Simulation summary

We ran r2SCAN+SOC on a neutral germanium antisite on the thallium site in Tl₂Cu₂GeTe₄ (Fmm2, No. 42) (36-atom cell, chemical potentials of the pure elements) (remark: doubtful: it includes the strain energy of another functional's geometry) and found that its ΔEf is 1.40 eV.